Computed values

Calculations on the Σ19 (532)[-111] symmetric tilt grain boundary in rock-salt MgO with r²SCAN yield a minimum Mg-Mg distance of 2.52 angstrom, a shortest Mg···O contact of 1.96 angstrom and a minimum O-O distance of 2.52 angstrom.